First-principles data

r2SCAN+rVV10 run on Bi2O2ICl (P4/nmm, tetragonal), (001) surface plane finished: IP = 6.50 eV
r2SCAN+U run on TiNb6V4O14 (C2/c, monoclinic), (001) surface plane finished: IP = 2.80 eV
r2SCAN meta-GGA run on pyrite-type ruthenium disulfide, (100) surface plane finished: IP = 5.18 eV
r2SCAN meta-GGA run on Li2MgMn3GeAs2 (Cmme, orthorhombic), (001) surface plane finished: IP = 3.39 eV